ωB97M-V/SMD//B3LYP-D4 with 12 explicit outer waters gives [Ga(NH₃)₂(H₂O)₄]³⁺ + NH₃ ⇌ [Ga(NH₃)₃(H₂O)₃]³⁺ + H₂O in water (remark: this method missed its lab check; the method's mean absolute error on like measurements is 1.8 log units) a lg K for complex formation at 25 °C of 3.6 and a ΔG° of reaction at 25 °C of -20.7 kJ/mol.

DLPNO-CCSD(T)/CBS//B3LYP-D4 plus ωB97M-V/SMD solvation with no outer waters gives the ligand exchange [TiCl(H₂O)₅]³⁺ + Cl⁻ → [TiCl₂(H₂O)₄]²⁺ + H₂O in water (remark: the same calculation in ωB97M-V/SMD missed its lab check; the method's mean absolute error on like measurements is 9.5 log units) a lg K for complex formation at 25 °C of 19.7.

PBE0-D3(BJ)/SMD//B3LYP-D4 with no outer waters predicts that the aqueous equilibrium [VOCl(H2O)4]⁺ + Cl⁻ ⇌ [VOCl2(H2O)3] + H2O (remark: the same calculation in ωB97M-V/SMD missed its lab check; the method's mean absolute error on like measurements is 8.8 log units) has a lg K for complex formation at 25 °C of 8.5.

LC-ωPBE-D3(BJ)/SMD//B3LYP-D4 with no outer waters gives the formation of [Ru(C₆H₈N₃O₂)(H₂O)₃]²⁺ and 3 H₂O from [Ru(H₂O)₆]³⁺ and C₆H₈N₃O₂⁻ in aqueous solution (ligand, in any protonation state: L-histidinate) (remark: the same calculation in ωB97M-V/SMD missed its lab check; the method's mean absolute error on like measurements is 8.8 log units) a lg K for complex formation at 25 °C of 46.4.

LC-ωPBE-D3(BJ)/SMD//B3LYP-D4 with no outer waters predicts that the aqueous 1:1 reaction of [Ru(H₂O)₆]³⁺ with the C₄H₂O₄²⁻ anion yielding [Ru(C₄H₃O₄)(OH)(H₂O)₄]⁺ plus H₂O (ligand, in any protonation state: maleate) (remark: the same calculation in ωB97M-V/SMD missed its lab check; the method's mean absolute error on like measurements is 8.8 log units) has a lg K for complex formation at 25 °C of 23.4.

LC-ωPBE-D3(BJ)/SMD//B3LYP-D4 with no outer waters gives the reaction [Zn(H₂O)₆]²⁺ + C₃H₄N₂ ⇌ [Zn(C₃H₄N₂)(H₂O)₅]²⁺ + H₂O in aqueous solution (ligand, in any protonation state: pyrazole) (remark: the same calculation in ωB97M-V/SMD missed its lab check; the method's mean absolute error on like measurements is 8.8 log units) a lg K for complex formation at 25 °C of 2.8.

ωB97M-V/SMD//B3LYP-D4 with no outer waters predicts that the ligand substitution [Bi(H₂O₂)(OH)(H₂O)₄]²⁺ + HO₂⁻ ⇄ [Bi(HO₂)₂(H₂O)₄]⁺ + H₂O in aqueous medium (ligand, in any protonation state: peroxide) (remark: this method missed its lab check; the method's mean absolute error on like measurements is 8.1 log units) has a lg K for complex formation at 25 °C of 17.2 and a ΔG° of reaction at 25 °C of -98.1 kJ/mol.

r2SCAN-D4/SMD//B3LYP-D4 with no outer waters gives the reaction [Ru(H₂O)₆]²⁺ + C₃H₄N₂ ⇌ [Ru(C₃H₄N₂)(H₂O)₅]²⁺ + H₂O in aqueous solution (ligand, in any protonation state: pyrazole) (remark: the same calculation in ωB97M-V/SMD missed its lab check; the method's mean absolute error on like measurements is 8.8 log units) a lg K for complex formation at 25 °C of 11.0.

LC-ωPBE-D3(BJ)/SMD//B3LYP-D4 with no outer waters predicts that the aqueous equilibrium [Ni(H2O)6]²⁺ + P2O7⁴⁻ ⇌ [Ni(P2O7)(H2O)4]²⁻ + 2 H2O (ligand, in any protonation state: pyrophosphate) (remark: the same calculation in ωB97M-V/SMD missed its lab check; the method's mean absolute error on like measurements is 8.8 log units) has a lg K for complex formation at 25 °C of 29.3.

r2SCAN-D4/SMD//B3LYP-D4 with no outer waters predicts that the aqueous equilibrium [Ba(H2O)9]²⁺ + F⁻ ⇌ [BaF(H2O)7]⁺ + 2 H2O (remark: the same calculation in ωB97M-V/SMD missed its lab check; the method's mean absolute error on like measurements is 8.8 log units) has a lg K for complex formation at 25 °C of 12.4.

ωB97M-V/SMD//B3LYP-D4 with no outer waters predicts that the ligand substitution [Fe(CH₃N₅)(OH)(H₂O)₄]²⁺ + CH₂N₅⁻ ⇄ [Fe(CH₃N₅)₂(OH)₂(H₂O)₂]⁺ + H₂O in aqueous medium (ligand, in any protonation state: 5-aminotetrazolate) (remark: this method missed its lab check; the method's mean absolute error on like measurements is 8.1 log units) has a lg K for complex formation at 25 °C of 8.6 and a ΔG° of reaction at 25 °C of -49.3 kJ/mol.

PBE0-D3(BJ)/SMD//B3LYP-D4 with 12 explicit outer waters gives the aqueous equilibrium [Co(CH2N5)(H2O)5]⁺ + CH2N5⁻ ⇌ [Co(CH2N5)2(H2O)4] + H2O (ligand, in any protonation state: 5-aminotetrazolate) (remark: the same calculation in ωB97M-V/SMD missed its lab check; the method's mean absolute error on like measurements is 2.2 log units) a lg K for complex formation at 25 °C of -0.3.

LC-ωPBE-D3(BJ)/SMD//B3LYP-D4 with no outer waters predicts that the anation of [Co(H₂O)₆]³⁺ by HO₂⁻ in aqueous medium to yield [Co(HO₂)(H₂O)₅]²⁺ and H₂O (ligand, in any protonation state: peroxide) (remark: the same calculation in ωB97M-V/SMD missed its lab check; the method's mean absolute error on like measurements is 8.8 log units; a ligand is largely a radical, so the oxidation state is only formal) has a lg K for complex formation at 25 °C of 42.1.

ωB97M-V/SMD//B3LYP-D4 with 12 explicit outer waters predicts that the ligand exchange [Co(H₂O)₆]³⁺ + Cl⁻ → [CoCl(H₂O)₅]²⁺ + H₂O in water (remark: this method missed its lab check; the method's mean absolute error on like measurements is 1.8 log units) has a lg K for complex formation at 25 °C of 0.8 and a ΔG° of reaction at 25 °C of -4.6 kJ/mol.

DLPNO-CCSD(T)/CBS//B3LYP-D4 plus ωB97M-V/SMD solvation with no outer waters predicts that [CdCl(H₂O)₅]⁺(aq) + Cl⁻(aq) ⇌ [CdCl₂(H₂O)₄](aq) + H₂O (remark: the same calculation in ωB97M-V/SMD missed its lab check; the method's mean absolute error on like measurements is 9.5 log units) has a lg K for complex formation at 25 °C of 9.0.

PBE0-D3(BJ)/SMD//B3LYP-D4 with no outer waters gives the formation of [Ru(C₆H₅O₃)(H₂O)₄]²⁺ and 2 H₂O from [Ru(H₂O)₆]³⁺ and C₆H₅O₃⁻ in aqueous solution (ligand, in any protonation state: maltolate) (remark: the same calculation in ωB97M-V/SMD missed its lab check; the method's mean absolute error on like measurements is 8.8 log units) a lg K for complex formation at 25 °C of 31.2.

LC-ωPBE-D3(BJ)/SMD//B3LYP-D4 with no outer waters gives [Zn(H₂O)₆]²⁺ + C₃H₆NO₃⁻ = [Zn(C₃H₆NO₃)(H₂O)₄]⁺ + 2 H₂O (aqueous) (ligand, in any protonation state: L-serinate) (remark: the same calculation in ωB97M-V/SMD missed its lab check; the method's mean absolute error on like measurements is 8.8 log units) a lg K for complex formation at 25 °C of 13.3.

r2SCAN-D4/SMD//B3LYP-D4 with 12 explicit outer waters predicts that the ligand substitution [Pb(H₂O)₆]²⁺ + HO₂⁻ ⇄ [Pb(HO₂)(H₂O)₅]⁺ + H₂O in aqueous medium (ligand, in any protonation state: peroxide) (remark: the same calculation in ωB97M-V/SMD missed its lab check; the method's mean absolute error on like measurements is 1.9 log units) has a lg K for complex formation at 25 °C of 4.2.

PBE0-D3(BJ)/SMD//B3LYP-D4 with no outer waters predicts that the ligand exchange [V(H₂O)₆]³⁺ + F⁻ → [VF(H₂O)₅]²⁺ + H₂O in water (remark: the same calculation in ωB97M-V/SMD missed its lab check; the method's mean absolute error on like measurements is 8.8 log units) has a lg K for complex formation at 25 °C of 26.1.

ωB97M-V/C-PCM//B3LYP-D4 with no outer waters gives the aqueous ligand substitution [PtCl₄(H₂O)₂] + Cl⁻ → [PtCl₅(H₂O)]⁻ + H₂O (remark: the same calculation in ωB97M-V/SMD missed its lab check) a lg K for complex formation at 25 °C of 11.7.

LC-ωPBE-D3(BJ)/SMD//B3LYP-D4 with no outer waters gives the aqueous equilibrium [Hg(H2O)6]²⁺ + C2H3O2⁻ ⇌ [Hg(C2H3O2)(H2O)3]⁺ + 3 H2O (ligand, in any protonation state: acetate) (remark: the same calculation in ωB97M-V/SMD missed its lab check; the method's mean absolute error on like measurements is 8.8 log units) a lg K for complex formation at 25 °C of 11.4.

r2SCAN-D4/SMD//B3LYP-D4 with 12 explicit outer waters gives the reaction of [Cu(C₂H₃N₃)(H₂O)₂]⁺ with C₂H₃N₃ in water to give [Cu(C₂H₃N₃)₂(H₂O)]⁺ and H₂O (ligand, in any protonation state: 1,2,4-triazole) (remark: the same calculation in ωB97M-V/SMD missed its lab check; the method's mean absolute error on like measurements is 1.9 log units; a structure keeps a stray imaginary mode) a lg K for complex formation at 25 °C of 3.9.

r2SCAN-D4/SMD//B3LYP-D4 with no outer waters gives the aqueous ligand substitution [WF₅(H₂O)] + F⁻ → [WF₆]⁻ + H₂O (remark: the same calculation in ωB97M-V/SMD missed its lab check; the method's mean absolute error on like measurements is 8.8 log units) a lg K for complex formation at 25 °C of 25.4.

PBE0-D3(BJ)/SMD//B3LYP-D4 with no outer waters gives the ligand substitution [Ni(H₂O)₆]²⁺ + H₂NSO₃⁻ ⇄ [Ni(H₂NSO₃)(H₂O)₅]⁺ + H₂O in aqueous medium (ligand, in any protonation state: sulfamate) (remark: the same calculation in ωB97M-V/SMD missed its lab check; the method's mean absolute error on like measurements is 8.8 log units; a structure keeps a stray imaginary mode) a lg K for complex formation at 25 °C of 5.0.

ωB97M-V/SMD//B3LYP-D4 with 12 explicit outer waters gives the reaction [Cu(H₂O)₆]²⁺ + CH₅N ⇌ [Cu(CH₅N)(H₂O)₅]²⁺ + H₂O in aqueous solution (ligand, in any protonation state: methylamine) (remark: this method missed its lab check; the method's mean absolute error on like measurements is 1.8 log units) a lg K for complex formation at 25 °C of 7.0 and a ΔG° of reaction at 25 °C of -40.0 kJ/mol.

ωB97M-V/C-PCM//B3LYP-D4 with no outer waters gives [CoF(H₂O)₅]⁺(aq) + F⁻(aq) ⇌ [CoF₂(H₂O)₄](aq) + H₂O (remark: the same calculation in ωB97M-V/SMD missed its lab check) a lg K for complex formation at 25 °C of 11.3.

ωB97M-V/SMD//B3LYP-D4 with 12 explicit outer waters gives the aqueous equilibrium [FeCl3(H2O)3]⁻ + Cl⁻ ⇌ [FeCl4]²⁻ + 3 H2O (remark: this method missed its lab check; the method's mean absolute error on like measurements is 1.8 log units) a lg K for complex formation at 25 °C of -6.5 and a ΔG° of reaction at 25 °C of 37.1 kJ/mol.

ωB97M-V/SMD//B3LYP-D4 with no outer waters predicts that the aqueous ligand substitution [CrCl₃(H₂O)₃] + Cl⁻ → [CrCl₄(H₂O)₂]⁻ + H₂O (remark: this method missed its lab check; the method's mean absolute error on like measurements is 8.1 log units) has a lg K for complex formation at 25 °C of 3.3 and a ΔG° of reaction at 25 °C of -18.8 kJ/mol.

PBE0-D3(BJ)/SMD//B3LYP-D4 with 12 explicit outer waters gives the reaction [Ca(H₂O)₈]²⁺ + NH₃ ⇌ [Ca(NH₃)(H₂O)₇]²⁺ + H₂O in aqueous solution (remark: the same calculation in ωB97M-V/SMD missed its lab check; the method's mean absolute error on like measurements is 2.2 log units) a lg K for complex formation at 25 °C of 1.7.

ωB97M-V/SMD//B3LYP-D4 with no outer waters gives [Au(H₂O)₂]⁺(aq) + C₃H₃N₂⁻(aq) ⇌ [Au(C₃H₄N₂)(OH)](aq) + H₂O (ligand, in any protonation state: imidazole) (remark: this method missed its lab check; the method's mean absolute error on like measurements is 8.1 log units) a lg K for complex formation at 25 °C of 27.0 and a ΔG° of reaction at 25 °C of -154.4 kJ/mol.

ωB97M-V/C-PCM//B3LYP-D4 with no outer waters predicts that the ligand substitution [Fe(H₂O)₆]²⁺ + C₆H₄N₃⁻ ⇄ [Fe(C₆H₄N₃)(H₂O)₅]⁺ + H₂O in aqueous medium (ligand, in any protonation state: benzotriazole) (remark: the same calculation in ωB97M-V/SMD missed its lab check) has a lg K for complex formation at 25 °C of 8.1.

ωB97M-V/C-PCM//B3LYP-D4 with no outer waters gives the aqueous equilibrium [Al(C2O4)2(H2O)2]⁻ + C2O4²⁻ ⇌ [Al(C2O4)3]³⁻ + 2 H2O (ligand, in any protonation state: oxalate) (remark: the same calculation in ωB97M-V/SMD missed its lab check) a lg K for complex formation at 25 °C of 21.3.